Simulation summary

transition structure for formation of WO(CH₃)Cl₃ and Ga(CH₃)₂Cl via gas-phase ligand exchange of WOCl₄ with Ga(CH₃)₃, reaction step 2 of 2 on the singlet potential energy surface; ωB97X-D3(BJ); d(Ga–Cl) for the bond formed by the reaction 2.24 Å; Ga-Cl Mayer bond order (bond formed by the reaction) 0.73